We ran r²SCAN on an In atom (bonded to 6 O; 3.62 Å from the defect) at interstitial H (charge -1; as H on metal; nearest metals Zn at 1.7 Å, Ga at 1.7 Å, Ga at 3.1 Å, In at 3.4 Å and In at 3.4 Å) in non-crystalline InGaZnO4 (remark: such values missed their lab check, which had only other elements; a learned potential made the glass; usually not the lowest form at this charge; includes a lasting rearrangement of the glass) and found that its indium-115 quadrupolar coupling C_Q is 199 MHz and its quadrupole asymmetry parameter η is 0.81.